rutile GeO2 (P4_2/mnm), Se_O
functional: r2SCAN with HSE06 band edges
ZPL (e⁻ capture at q = +1): 1.88 eV
structural relaxation energy after a defect of charge +1 captures an electron: 0.86 eV
average phonon energy ⟨ħω⟩ for electron trapping at a defect of charge +1: 69 meV
lower bound on the Huang–Rhys factor S for electron capture in charge state +1: 12.5
classical ΔEb for nonradiative electron capture at charge +1: 0.30 eV
PL FWHM (300 K, electron capture, initial charge +1): 0.62 eV

polar orthorhombic HfO2 (Pca2_1), P_i, best-case growth conditions for incorporation, μ_P = 0 eV with the elemental standard state as zero
functional: r2SCAN with HSE06 band edges
remark: a lower state may be missing; the guest may have taken a host atom's site; not checked against measurements
energy of formation for net charge -3 with the electron chemical potential at the VBM: 18.28 eV

amorphous 3:1:2 indium-gallium-zinc oxide, O atom (bonded to 3 In and 1 Zn; 2.77 Å from the defect) at an O vacancy (charge +2; the missing O was bonded to 4 In; nearest metals In at 2.3 Å, In at 2.4 Å, In at 2.5 Å, In at 2.6 Å and Ga at 3.5 Å)
functional: r²SCAN
remark: not checked against measurements; a learned potential made the glass; without the cell's charged background, about 0.2 eV higher per unit of positive charge; with the core hole its sign may differ
O 1s XPS binding energy shift (initial-state approximation) referenced to the mean of all O sites in the defect-free film: 0.20 eV
initial-state O 1s core-level shift (CLS) from the same atom's binding energy in the pristine structure: 0.30 eV

a-Ga-Zn-O (cation ratio Ga:Zn = 2:1), Ga atom (with a share of the trapped electrons; neighbours O at 1.84, 1.91 and 2.28 Å; nearest metal Zn at 2.36 Å; 3.2 Å from the defect) at interstitial H (charge -1; as a hydroxyl; nearest metals Ga at 2.4 Å, Zn at 2.5 Å, Zn at 2.6 Å, Zn at 2.6 Å and Ga at 2.7 Å)
functional: r²SCAN
remark: a learned potential made the glass; metals trap two of the electrons; includes a lasting rearrangement of the glass
number of s electrons gained within the atom's sphere on introducing the defect: 0.19

O interstitial near the amorphous La2O3/amorphous SiO2 interface, at a depth of 5.3 Å in amorphous La2O3 from interface 1, bonded to 3 La + 1 O for q = +2 and to 4 La for q = -2
functional: HISS
remark: one site in one model; shallow levels aren't counted; includes a wider rearrangement of the stack; the defect moves or rebonds away from this site
most stable defect charge state with the Fermi energy at the amorphous La2O3 valence-band edge: 2 e
equilibrium charge state at EF = EC in a-La2O3: -2 e

ZrSiO4 (I41/amd), Be on Si's site, in the growth that favours it most, with chemical potentials relative to the elements of -4.85 eV for Be and -7.11 eV for Si
functional: r2SCAN with HSE06 band edges
remark: not checked against measurements
energy of formation for net charge +1 with the electron chemical potential at the VBM: 3.24 eV
energy of formation for net charge 0 with the electron chemical potential at the VBM: 4.15 eV
energy of formation for net charge -2 with the electron chemical potential at the VBM: 6.98 eV
formation energy with the Fermi level at midgap: 0.53 eV

H3PO4-mediated Si–O bond scission in the SiO2 model cluster Si(OH)3-OSiH3 in water, 1 further explicit water, [etchant] = 1 M, associative path, not the lowest found
functional: ωB97M-V/C-PCM//B3LYP-D4
remark: this method missed its lab check
effective activation Gibbs energy at 25 °C (maximum rise above the lowest preceding minimum, reactants included): 82.8 kJ mol⁻¹

excess Zn atom in non-crystalline Ti47N33O20, relaxed from the largest voids, site-averaged
functional: PBEsol on r2SCAN geometries
remark: the same calculation in r2SCAN missed its lab check; a learned potential made the glass; the glass settled further at some sites; single hops understate the barrier to diffusion
single-hop diffusion barrier, easiest hop: 1.10 eV
insertion energy at the transition state of the easiest hop, with respect to bulk Zn: 2.24 eV